Simulation summary

At the r2SCAN+U level, PaCo2CsO6 [Cmcm] shows an electron mass (along b) of 9.1 m_e, an electron mass (along a) of 17 m_e and an electron mass (along c) of 35 m_e.
According to r2SCAN+U, WFr2F6 [I4/mmm] has a net magnetic moment of 0.2 μB per atom.